First-principles data

We ran r2SCAN on the (10-11) rhombohedral BaGe₇P₁₂ surface (R-3, No. 148) (top layer half a plane of Ba, then Ge) and found that its direction-averaged surface stress (tensile positive) is 0.8 N/m. When the (102) tetragonal GaInLa₂ surface (P4/mmm, No. 123) (top layer GaInLa2, then GaInLa2) is calculated with r2SCAN, the direction-averaged surface stress (tensile positive) is 1.6 N/m. When the (010) orthorhombic AuLi₃S₂ surface (Ibam, No. 72) (top layer Li, then S) is calculated with r2SCAN, the direction-averaged surface stress (tensile positive) is -0.1 N/m. When the (010) orthorhombic NaGe₃P₃ surface (Pmc2₁, No. 26) (top layer NaP, then Ge) is calculated with r2SCAN, the direction-averaged surface stress (tensile positive) is 0.2 N/m. We ran r2SCAN on the (100) surface of SrNi2Sn2 (P4/nmm) (ending in SrNi2Sn2 over SrNi2Sn2) and found that its direction-averaged surface stress (tensile positive) is 1.5 N/m. We ran r2SCAN on the (11-20) rhombohedral GaAg₂PdY₄ surface (R-3m, No. 166) (top layer GaAg2PdY4, then GaAg2PdY4) and found that its direction-averaged surface stress (tensile positive) is 1.3 N/m. We ran r2SCAN on the (103) tetragonal CdHf₂ surface (I4/mmm, No. 139) (top layer CdHf2, then CdHf2) and found that its direction-averaged surface stress (tensile positive) is 1.7 N/m. We ran r2SCAN on the (110) monoclinic Al₂Ca₃As₄ surface (C2/c, No. 15) (top layer As, then Al) and found that its direction-averaged surface stress (tensile positive) is 0.8 N/m.